Calculated properties

## CaGa3Al (space group I4mm), neutral antisite gallium on the aluminum sublattice (Ga(Al)), periodic cell with 25 atoms
MS1 results
density of states within about 0.4 eV of the Fermi energy: 0.222 states/eV per atom

## ordered Ta0.5Nb0.5N(10-10) surface (space group P-62m), 14.6 Å thick film
HSE12 results
density of states within about 0.2 eV of the Fermi energy: 0.147 states/eV per atom

## pyrochlore indium germanate, lithium at the germanium position (Li(Ge)), 1-in-8 replacement
GGA-PBEsol results
net spin magnetisation per cell: 3 μ_B
maximum site-projected spin moment: 0.288 μ_B

## ScAlN2 (space group P4mm), neutral Al vacancy (site 2 of 3), 48-atom cell, from the pure elements
BEEF-vdW results
remark: doubtful: it includes the strain energy of another functional's geometry
defect formation enthalpy ΔHf: 7.05 eV

## AgMnTiS4 (space group Imma), lead at the silver position (Pb(Ag)), 1-in-4 replacement
r2SCAN meta-GGA results
remark: doubtful: it includes the strain energy of another functional's geometry
energy of substitution: -0.10 eV

## silver aluminum sulfide (space group P3m1), cobalt at the silver position (Co(Ag)), with 11.1% cobalt
HSE06 hybrid DFT results
a-axis lattice constant: 3.516 Å
cell parameter along the c axis: 6.810 Å
⟨dNN⟩ (dopant site, 4-fold coordination): 2.508 Å
ΔV/V (per-atom volumes): -0.879 %

## pentatitanium trisilicide (space group I4/mcm)
BEEF-vdW results
density of states within about 0.4 eV of the Fermi energy: 1.081 states/eV per atom

## Ba3MoO6 (space group R-3), Nb substituting for Mo (site 2 of 2), 1 in 4
mTASK results
net spin magnetisation per cell: 1.004 μ_B
maximum site-projected spin moment: 0.120 μ_B

## CrTa2NbC4 (space group R3m), Hf substituting for Nb, 1 in 4
HSE06 hybrid DFT results
remark: doubtful: it includes the strain energy of another functional's geometry
energy of substitution: -0.81 eV

## La2Sc2Ge2N (space group I4/mmm), (100) surface, 8.7 Å film
r2SCAN meta-GGA results
density of states within about 0.2 eV of the Fermi energy: 0.568 states/eV per atom

## La3PSe2 (space group Immm)
r²SCAN+SOC results
average volume per atom: 28.3 Å³/atom

## BaCoSi2 (space group Pmmn)
r2SCAN meta-GGA results
a-axis lattice constant: 3.882 Å
lattice parameter b: 6.441 Å
cell parameter along the c axis: 6.468 Å